formula & space group & case & method & remark & average displacement of first-nearest-neighbor atoms away from the defect site [Å] & greatest distance moved by any host atom [Å] \\
\hline
tetragonal MgGa3 & I4/mmm & neutral V_Ga defect (site 1 of 2), 36-atom cell & DFT-r2SCAN & - & -0.057 & 0.153 \\
rhombohedral NbGaF6 & R-3 & neutral V_Ga defect, 32-atom cell & DFT-PBEsol & - & -0.029 & 0.262 \\
orthorhombic In6P2AsSb3 & Pmm2 & neutral V_In defect (site 1 of 6), 24-atom cell & DFT-r2SCAN & - & -0.051 & 0.185 \\
monoclinic Ta2MoAlN2 & P2_1/m & neutral Al_Ta defect (site 2 of 2), 24-atom cell & DFT-r2SCAN & - & -0.062 & 0.117 \\
cubic HfWZn4 & F-43m & neutral V_Zn defect, 24-atom cell & DFT-r2SCAN & - & -0.117 & 0.138 \\
TiSn3S4Se4 & Pm & neutral S vacancy (site 1 of 4), 24-atom cell & r2SCAN+D3(BJ) & - & 0.033 & 0.566 \\
V6WO12 & R-3 & neutral W-on-V antisite, 38-atom cell & DFT-r2SCAN & - & -0.030 & 0.251 \\
Nb6NiCu & I4/mmm & neutral Nb vacancy (next to 2 Cu, 10 Nb and 2 Ni), 32-atom cell & DFT-r2SCAN & - & 0.021 & 0.229 \\
trigonal Y6GaSb2 & P31m & neutral V_Sb defect, 27-atom cell & DFT-r2SCAN & - & 0.028 & 0.197 \\
BaTi5O11 & P21/c & neutral O vacancy (site 11 of 11), 68-atom cell & DFT-r2SCAN & - & 0.055 & 0.095 \\
orthorhombic La5Ir2Sb & Fmmm & neutral V_Sb defect, 32-atom cell & DFT-r2SCAN & - & 0.037 & 0.092 \\
Y4InS2 & P21/m & neutral Y vacancy (4-fold site), 28-atom cell & DFT-r2SCAN & - & 0.057 & 0.180 \\
hexagonal VPdS2 & P-6m2 & neutral Vac_S defect, 36-atom cell & DFT-r2SCAN & - & -0.004 & 0.068 \\
tetragonal Sr2PdCu3Sn4 & P-4m2 & neutral Pd_Sn defect (site 2 of 3), 30-atom cell & DFT-r2SCAN & - & -0.015 & 0.152 \\
monoclinic YSc4In3N8 & C2/m & neutral V_N defect (next to 1 In and 5 Sc), 32-atom cell & DFT-r2SCAN & - & 0.055 & 0.230 \\
monoclinic SnGe2Si13 & Cm & neutral Ge_Si defect (site 3 of 9), 32-atom cell & DFT-r2SCAN & - & 0.030 & 0.038 \\
orthorhombic Fe3CoNi8 & Cmmm & neutral V_Fe defect (next to 1 Co and 11 Ni), 24-atom cell & DFT-r2SCAN & - & -0.028 & 0.097 \\
tetragonal Sr2MgPd3Ge4 & P-4m2 & neutral Mg_Pd defect (5-fold site), 30-atom cell & DFT-r2SCAN & - & 0.166 & 0.203 \\
monoclinic In2GaP3 & Cm & neutral V_Ga defect (site 1 of 2), 36-atom cell & DFT-r2SCAN & - & -0.031 & 0.106 \\
orthorhombic Nb5Si2P & Fmmm & neutral P_Si defect, 32-atom cell & DFT-r2SCAN & - & -0.014 & 0.022 \\
Zr3MnAl3Si2 & P-62m & neutral Zr vacancy, 27-atom cell & DFT-r2SCAN & - & -0.015 & 0.144 \\
trigonal Ni3Au2CuSn6 & P-3m1 & neutral V_Au defect, 36-atom cell & DFT-r2SCAN & - & -0.084 & 0.115 \\
cubic Hf3AuN & Pm-3m & neutral Au_Hf defect, 40-atom cell & DFT-r2SCAN & - & 0.041 & 0.131 \\
CsFeMo2O8 & P-3 & neutral Fe-on-Mo antisite, 36-atom cell & DFT-r2SCAN & not the ground state; doubtful: the result may have an error that comes from the set-up or the analysis & -0.175 & 0.822 \\